Simulation summary

Formula	Space group	Case	Functional	Remark	Result
CsNbCl6	R-3	temperature: 300, bands: hse06, carriers: holes, doping: 19	AMSET (r²SCAN's bands fitted to HSE06's, with spin-orbit coupling)	-	POP share of the total hole scattering rate at 300 K (pure crystal) 95 %; Fröhlich scattering rate for holes in the pristine material at 300 K 639.5 per ps; AMSET thermopower at 300 K for 10¹⁹ cm⁻³ hole doping 559 μV/K
CaBC5	C2	-	r²SCAN	-	E_f -0.22 eV atom⁻¹
BiAsTe₂S	P3m1, no. 156	-	r²SCAN+D4	-	magnetization M 0.00 Bohr magnetons per atom
CsNbN₂	Fd3̄m, no. 227	-	r²SCAN	-	magnetization M 0.00 Bohr magnetons per atom
Ba₂NdGaO₅	P2₁, no. 4	-	r²SCAN	-	low-frequency dielectric constant 22.3
CaRhN	P4₂/mmc, no. 131	-	phonons alone in PBEsol, at 300 K	-	electron λ_mfp(300 K) 10.7 nm
foordite SnNb₂O₆	-	-	r²SCAN	-	electron effective mass 2.36 m_0
TiMoRe	P3̄m1, no. 164	wavelength: 633, thickness: 10	PBEsol, for the best-conducting or the mean polarisation	above a zero of ε1 at 2.76 eV that is too damped to count	lowest plasmon resonance energy (max-conductivity or avg. polarization) 11.05 eV